Calculated properties

Compound	Space group	Theory	Result
Cu₆In	P4/nmm	r²SCAN	density ρ 9.19 g/cc; formation energy with respect to competing phases 35 meV per atom; cohesive energy E_c 3.66 eV atom⁻¹; density of states at the Fermi level 0.28 per eV per atom
Zn2InO4	C2/m	r²SCAN	density ρ 5.95 g/cc; formation energy with respect to competing phases 93 meV per atom; cohesive energy E_c 3.89 eV atom⁻¹
YCu3O3	R-3c	r²SCAN	density ρ 6.01 g/cc; formation energy with respect to competing phases 112 meV per atom; cohesive energy E_c 5.08 eV atom⁻¹
ZnAl₂TaS₆	Cm	r2SCAN+rVV10	density ρ 4.45 g/cc; formation energy with respect to competing phases 25 meV per atom; cohesive energy E_c 4.79 eV atom⁻¹; density of states at the Fermi level 0.09 per eV per atom